DFT results

Ba3Hg10In (space group Immm, orthorhombic), r2SCAN-optimized geometry with lattice parameters a < b < c by LAK + Boltzmann transport with a constant mean free path (remark: the same calculation in r2SCAN missed its lab check; a component's sign depends on the scattering that is assumed) -> ordinary RH at 295 K (H ∥ a, low-field limit, negative if electron-like) -0.067 ×10⁻¹⁰ m³/C, ordinary low-field Hall coefficient RH for B ∥ b at 295 K (negative for electrons) -0.631 ×10⁻¹⁰ m³/C, ordinary Hall coefficient R0 in the low-field limit (T = 295 K, H ∥ c, negative for electrons) -5.87 ×10⁻¹⁰ m³/C, low-field ordinary Hall constant at 295 K, averaged over field directions (positive if hole-like) -2.19 ×10⁻¹⁰ m³/C
LiAg2Ge (space group Fm-3m) by r2SCAN + Boltzmann transport with electron-phonon scattering (remark: this method missed its lab check on Hall coefficients for a constant mean free path; the phonons aren't converged) -> 295 K ordinary Hall coeff. (low field, − for electrons, + for holes) 1.19 ×10⁻¹⁰ m³/C, 295 K carrier Hall mobility (phonon scattering only) 9.0 cm2/V·s
Sr2Au6Ga3 (space group R-3c, rhombohedral), crystal structure from r2SCAN by LAK + Boltzmann transport with a constant mean free path (remark: the same calculation in r2SCAN missed its lab check) -> ordinary RH at 295 K (H ∥ a, low-field limit, negative if electron-like) -11.4 ×10⁻¹⁰ m³/C, ordinary Hall coefficient R0 in the low-field limit (T = 295 K, H ∥ c, negative for electrons) -4.11 ×10⁻¹⁰ m³/C, low-field ordinary Hall constant at 295 K, averaged over field directions (positive if hole-like) -8.94 ×10⁻¹⁰ m³/C
Ca3Pd (space group Pnma, orthorhombic), r2SCAN-relaxed structure, c < a < b by r2SCAN + Boltzmann transport with a constant relaxation time (remark: this method missed its lab check on Hall coefficients for a constant mean free path; the mean Hall coefficient's sign depends on the scattering that is assumed) -> ordinary RH at 295 K (H ∥ a, low-field limit, negative if electron-like) -2.78 ×10⁻¹⁰ m³/C, ordinary low-field Hall coefficient RH for B ∥ b at 295 K (negative for electrons) -2.27 ×10⁻¹⁰ m³/C, ordinary Hall coefficient R0 in the low-field limit (T = 295 K, H ∥ c, negative for electrons) 4.17 ×10⁻¹⁰ m³/C, low-field ordinary Hall constant at 295 K, averaged over field directions (positive if hole-like) -0.294 ×10⁻¹⁰ m³/C
TiSb2 (space group I4/mcm, tetragonal), crystal structure from r2SCAN by PBEsol + Boltzmann transport with a constant mean free path (remark: the same calculation in r2SCAN missed its lab check) -> ordinary RH at 295 K (H ∥ a, low-field limit, negative if electron-like) -60.0 ×10⁻¹⁰ m³/C, ordinary Hall coefficient R0 in the low-field limit (T = 295 K, H ∥ c, negative for electrons) 21.0 ×10⁻¹⁰ m³/C, low-field ordinary Hall constant at 295 K, averaged over field directions (positive if hole-like) -33.0 ×10⁻¹⁰ m³/C
Mg2Tl (space group P-62m), r2SCAN structure by HSE06 + Boltzmann transport with a constant relaxation time (remark: the same calculation in r2SCAN missed its lab check on Hall coefficients for a constant mean free path; a component's sign depends on the scattering that is assumed) -> ordinary RH at 295 K (H ∥ a, low-field limit, negative if electron-like) 1.03 ×10⁻¹⁰ m³/C, ordinary Hall coefficient R0 in the low-field limit (T = 295 K, H ∥ c, negative for electrons) 1.28 ×10⁻¹⁰ m³/C, low-field ordinary Hall constant at 295 K, averaged over field directions (positive if hole-like) 1.11 ×10⁻¹⁰ m³/C
La2PBr2 (space group P-3m1, trigonal), crystal structure from r2SCAN by r2SCAN+SOC + Boltzmann transport with a constant mean free path (remark: the same calculation in r2SCAN missed its lab check; without dispersion, so weakly bound layers or chains may lie too far apart; so anisotropic that a polycrystal's value can lie far from the mean; numerically unsure, as it hardly conducts in one direction) -> ordinary RH at 295 K (H ∥ a, low-field limit, negative if electron-like) -4.61 ×10⁻¹⁰ m³/C, ordinary Hall coefficient R0 in the low-field limit (T = 295 K, H ∥ c, negative for electrons) -9.09 ×10⁻¹⁰ m³/C, low-field ordinary Hall constant at 295 K, averaged over field directions (positive if hole-like) -6.10 ×10⁻¹⁰ m³/C
L12 ScIn3, crystal structure from r2SCAN by LAK + Boltzmann transport with a constant relaxation time (remark: the same calculation in r2SCAN missed its lab check on Hall coefficients for a constant mean free path) -> 295 K ordinary Hall coeff. (low field, − for electrons, + for holes) -4.45 ×10⁻¹⁰ m³/C